Simulation summary

Formula; Space group; Case; Method; Remark; Result
AlIn3NP2As; Pm; -; DFT (PBEsol); -; volume 21.4 Å³/atom
W2Mo; P4/mmm, tetragonal; -; r2SCAN meta-GGA; -; resistivity times mean free path, ρλ (along c) 7.829 10⁻¹⁶ Ω m²
BaSr3Te4; Pm-3m, cubic; -; PBEsol+D3; -; volume 36.9 Å³/atom
HgMgZn2SeTe3; Pm, monoclinic; -; DD-r2SCANH+SOC; -; calculated band gap 1.14 eV
Ba3SrTaNbSe9; P3m1; -; HSEsol; -; calculated band gap 0.64 eV
Rb3NaAuICl2; Pm; -; HSE06 hybrid DFT; -; calculated smallest direct gap 3.842 eV
LaNi4Cu; F-43m; -; TM; -; volume 13.7 Å³/atom
CsTlTeSe4; Cm; -; MGGAC; -; calculated band gap 1.49 eV
GaAl3PSb3; Pm; on the lattice of GaAl3PAs3; DFT-LDA; doubtful: the gap is so narrow that the bands may be crossed or inverted; calculated band gap 0.10 eV
BeHg3S4; I-42m, tetragonal; (001)-plane biaxial strain: +1%; PET-OMAD-S (machine-learned potential); without LO-TO splitting; highest zone-center phonon frequency 494 cm-1
ZrSn2S3Se3; P3m1, trigonal; -; r2SCAN+D3(BJ); -; lowest optical phonon at the zone centre (negative if imaginary) 21.33 cm⁻¹
Rh3P3I5Cl; P31m; -; DFT-LDA; -; volume 23.7 Å³/atom